Computed values

We ran HSE06 on the (V_In–Ti_In) defect complex in bixbyite In2O3 in No. 206 (charge -1, spin 1/2, on the In site with 6 O at a mean 2.18 Å and the In site with 6 O at a mean 2.19 Å, about C1 symmetry, nucleus: In with 6 O at 2.11 to 2.23 Å, 2.23 Å from the atom with the most spin) (remark: this charge is never the stable one) and found that its quadrupole coupling eQVzz/h of ¹¹⁵In is 159 MHz, its field-gradient asymmetry η is 0.50, its net spin on the atom (in its Voronoi cell) is -0.006 electrons, its net s spin on the atom (in its PAW sphere) is -0.006 electrons, its net p spin on the atom (in its PAW sphere) is -0.005 electrons and its net d spin on the atom (in its PAW sphere) is 0.002 electrons.